Computed values

[PET-OMAD-S (machine-learned potential)] CdGa₂O₄ (cadmium gallate) [P4̄2m]: Voigt–Reuss–Hill shear modulus = 22.35 GPa, E_VRH = 62.17 GPa, elastic tensor component C11 = 107.9 GPa, elastic tensor component C12 = 103.8 GPa, elastic tensor component C13 = 68.31 GPa, elastic tensor component C33 = 159.9 GPa
[vdW-DF2] K3RbSnGeAs4 [P1]: cell volume per atom = 36.0 A^3/atom
[LDA] Li1 Mo1 Na1 S4 [I4̄]: calculated energy band gap = 1.42 eV
[HSE06] Nb3 Ta2 Ti1 [P4/mmm], uniaxially strained by +3% along [110]: wavenumber of the lowest-lying optical phonon at the Brillouin zone centre (negative if imaginary) = 28.34 cm^-1
[revTPSS] Ag2 Pb1 S2 [P3̄m1]: cell volume per atom = 21.9 A^3/atom
[MACE-MPA-0 (machine-learned potential)] Fe4 Nb1 Ru1 [F4̄3m]: Voigt–Reuss–Hill shear modulus = 71.74 GPa, E_VRH = 186.1 GPa, elastic tensor component C11 = 241.0 GPa, elastic tensor component C12 = 108.7 GPa, elastic tensor component C44 = 75.76 GPa, Poisson's ratio (Voigt–Reuss–Hill average) = 0.297
[optB88-vdW] SrCa3Ag6In2 [R3m]: DOS near EF (about ±0.4 eV) = 0.497 states/eV per atom
[PBEsol] LiHfPtGa [F-43m] (remark: doubtful: two programs disagree under PBEsol): average electron effective mass = 1.73 m0
[HSE06] Cd3 Mg4 O7 [I4/mmm]: calculated energy band gap = 1.60 eV
[HSE06] Au3 K1 Rb2 Sb2 [R3̄m], at p = 2 GPa: calculated energy band gap = 1.51 eV
[r2SCAN] Al5 N6 Sc1 [P31m] (remark: doubtful): direction-averaged hole mass mh (harmonic mean) = 1.198 m0
[LDA] As1 Ca2 N1 Sr1 [P4/mmm]: formation enthalpy = -1.18 eV/atom
[BLYP] wurtzite magnesium selenide, biaxial ε∥ = -4.5%, (101̄0) plane: cell volume per atom = 26.8 A^3/atom
[PBEsol] CuInSb [P4/nmm], on the lattice of AuInSb: intrinsic resistivity at 300 K = 16.8 uOhm cm
[MACE-MPA-0 (machine-learned potential)] SrNiGeZn2 [Cmcm]: wavenumber of the lowest-lying optical phonon at the Brillouin zone centre (negative if imaginary) = 52.45 cm^-1
[r2SCAN] ordered CaSn₀.₅Si₀.₅As₂ [I4̄]: direction-averaged hole mass mh (harmonic mean) = 0.361 m0
[r2SCAN] In2Al3As2Sb3 [R3m]: calculated minimum direct band gap = 0.629 eV
[TASK] Ag1 Al2 Au1 O4 [P6̄m2], uniaxially strained by +1% along [0001]: calculated energy band gap = 1.01 eV
[rMS-RPBEl] Ge1 Mo1 O2 [R3̄m], uniaxial strain ∥ [112̄0]: -3%, transverse dimensions constant (remark: doubtful): DOS near EF (about ±0.2 eV) = 0.321 states/eV per atom
[LDA] Ag2 Al1 B1 Se4 [I4̄] (remark: doubtful): direction-averaged hole mass mh (harmonic mean) = 0.683 m0
[PET-OMat-S (machine-learned potential)] Zr4IrGa [I422]: bulk elastic modulus = 114 GPa
[vdW-DF3-opt1] Ba2Bi2O2Se3 [C2/m]: average electron effective mass = 0.35 m0
[LDA] Pb1 Ta2 [I4/mmm], biaxial ε∥ = -3.6%, (110) plane (remark: without LO-TO splitting): highest-frequency Γ mode without LO–TO splitting = 189 cm^-1
[mBEEF] C2 Pb1 Si5 [Amm2]: formation enthalpy = 0.48 eV/atom